Simulation summary

compound, space group, case, functional, remark, highest optical phonon frequency at Γ [cm-1], expt.
anatase-type ZrO2, -, under biaxial strain of +2.4% in the (110) plane, r2SCAN, without LO-TO splitting, 623, "unstrained ZrO2 (monoclinic, P21/c): highest zone-centre phonon = 757 cm⁻¹ (highest Raman-active mode, Raman spectroscopy)"
V3Re, "P4/mmm, tetragonal", -, r2SCAN, without LO-TO splitting, 338, -
Zr2W, C2/m, -, r2SCAN, without LO-TO splitting, 194, -
RbTlI2O6, Pm, on the lattice of KRbI2O6, PBEsol, without LO-TO splitting, 760, -
antiperovskite Sr3SnO, -, uniaxial [001] strain of -0.8%, PBEsol, without LO-TO splitting, 261, -
ordered Hg0.6Mg0.4Se, "R3m, rhombohedral", -, r2SCAN, without LO-TO splitting, 303, -
TiPtCuAl, "F-43m, cubic", -, PBEsol, without LO-TO splitting, 288, -
TiGe2, "I4/mmm, tetragonal", keeping the MoGe2 lattice, HSEsol, without LO-TO splitting, 254, -
CdInGaTe2S2, "P1, triclinic", keeping the ZnInGaTe2S2 lattice, r2SCAN, without LO-TO splitting, 340, -
B3Al2As4Sb, "R3m, rhombohedral", -, HSE06, without LO-TO splitting, 680, -
Zr4NiCu, "P4/mmm, tetragonal", -, EAM (force field), without LO-TO splitting, 215, -
rock-salt PbSe, -, -, PBEsol, without LO-TO splitting, 52, "zone-centre TO phonon = 44 cm⁻¹ (NaCl type, 77 K)"